Calculated properties

TaN in P-6m2, Y on Ta's site
functional: PBEsol on r²SCAN geometries
remark: not checked against measurements
solution energy of Y relative to bulk Y and bulk Ta: 1.55 eV

Nb2N in P-31m, Pd on N's site, the lowest of the inequivalent sites, rich limits set by the pure elements or spontaneous vacancies, ignoring other compounds
functional: optB86b-vdW on r²SCAN geometries
remark: not checked against measurements
Pd impurity formation energy in the Nb-rich limit, referenced to bulk Pd: 4.14 eV
Pd impurity formation energy in the N-rich limit, referenced to bulk Pd: 7.29 eV

vanadium mononitride (VN) in P6̄m2, rhodium substitutional on vanadium (Rh_V), rich limits set by the pure elements or spontaneous vacancies, ignoring other compounds
functional: optB86b-vdW on r²SCAN geometries
remark: not checked against measurements
Rh impurity formation energy in the V-rich limit, referenced to bulk Rh: 4.52 eV
Rh impurity formation energy in the N-rich limit, referenced to bulk Rh: 1.79 eV

rhenium (Re) in P6₃/mmc, chromium on a lattice site (Cr_Re)
functional: optB86b-vdW on r²SCAN geometries
remark: not checked against measurements
Cr defect formation energy (reference: elemental bulk Cr): 0.63 eV

Ta atom inserted into amorphous MoN, relaxed from the largest voids, mean over sites
functional: RPBE on r²SCAN geometries
remark: not checked against measurements; a learned potential made the glass; an estimate, as the glass settled further at some sites
formation energy in the Ta-rich limit (bulk Ta reference): -0.90 eV

interstitial Mo in densified vitreous SiO₂, charge +3, Fermi level at mid-gap, mean over cells' lowest sites
functional: r²SCAN+rVV10 on r²SCAN geometries
remark: not checked against measurements; the glass is a bond-switching model
formation energy in the Mo-rich limit (bulk Mo reference): 6.31 eV
dissolution energy with respect to a free Mo atom: 0.33 eV

Ni2Al3 in P-3m1, Rh on Ni's site, rich limits set by the pure elements or spontaneous vacancies, ignoring other compounds
functional: DFT (r2SCAN)
remark: not checked against measurements
Rh impurity formation energy in the Ni-rich limit, referenced to bulk Rh: -0.56 eV
Rh impurity formation energy in the Al-rich limit, referenced to bulk Rh: -2.15 eV

OsAl in Pm3̄m, cobalt substitutional on aluminum (Co_Al), rich limits set by the pure elements or spontaneous vacancies, ignoring other compounds
functional: PBEsol on r²SCAN geometries
remark: not checked against measurements
Co impurity formation energy in the Os-rich limit, referenced to bulk Co: 0.88 eV
Co impurity formation energy in the Al-rich limit, referenced to bulk Co: 1.58 eV

RuSi in Pm-3m, Cu on Ru's site, rich limits set by the pure elements or spontaneous vacancies, ignoring other compounds
functional: DFT (r2SCAN)
remark: not checked against measurements
Cu impurity formation energy in the Ru-rich limit, referenced to bulk Cu: 1.63 eV
Cu impurity formation energy in the Si-rich limit, referenced to bulk Cu: 1.36 eV

extra Ir atom in hydrogenated amorphous silicon carbide (SiC:H) with 42% H, charge 0, mean over cells' lowest sites
functional: r²SCAN+rVV10 on r²SCAN geometries
remark: not checked against measurements; the glass is a bond-switching model; charge or spin leaves the guest in some cells
formation energy in the Ir-rich limit (bulk Ir reference): 0.78 eV
dissolution energy with respect to a free Ir atom: -6.80 eV

RhAl in Pm-3m, Mg on Al's site, rich limits set by the pure elements or spontaneous vacancies, ignoring other compounds
functional: PBEsol on r²SCAN geometries
remark: not checked against measurements
Mg impurity formation energy in the Rh-rich limit, referenced to bulk Mg: -1.57 eV
Mg impurity formation energy in the Al-rich limit, referenced to bulk Mg: 0.36 eV

ditantalum carbide (Ta₂C) in P3̄m1, yttrium substitutional on tantalum (Y_Ta)
functional: DFT (r2SCAN)
remark: not checked against measurements
solution energy of Y relative to bulk Y and bulk Ta: 2.00 eV

Nb₄N₃ in I4/mmm, calcium substitutional on niobium (Ca_Nb), the lowest of the inequivalent sites, rich limits set by the pure elements or spontaneous vacancies, ignoring other compounds
functional: PBEsol on r²SCAN geometries
remark: not checked against measurements
Ca impurity formation energy in the Nb-rich limit, referenced to bulk Ca: 0.55 eV
Ca impurity formation energy in the N-rich limit, referenced to bulk Ca: -1.49 eV

vanadium aluminium carbide (V₂AlC) in P6₃/mmc, zinc substitutional on aluminum (Zn_Al)
functional: RPBE on r²SCAN geometries
remark: not checked against measurements
solution energy of Zn relative to bulk Zn and bulk Al: 0.50 eV

Ta₅N₆ in P6₃/mcm, H at a vacancy trap on the Ta sublattice, the lowest of the inequivalent Ta sites, H next to 1 N, including the vacancy's formation, H taken from H2 gas, removed Ta referred to the pure element
functional: r²SCAN+rVV10 on rescaled r²SCAN geometries
remark: not checked against measurements; the real crystal is probably full of vacancies, unlike this ideal one; a site further from the vacancy may bind it more
solution energy without ZPE correction: 0.48 eV
impurity solution energy after r2SCAN zero-point correction: 0.63 eV

tungsten monocarbide (WC) in P6̄m2, B at a vacancy trap on the W sublattice, B next to 2 C, including the vacancy's formation, B taken from B2H6 with release of H2, removed W referred to the pure element
functional: RPBE on rescaled r²SCAN geometries
remark: not checked against measurements
solution energy without ZPE correction: 5.28 eV
impurity solution energy after r2SCAN zero-point correction: 4.97 eV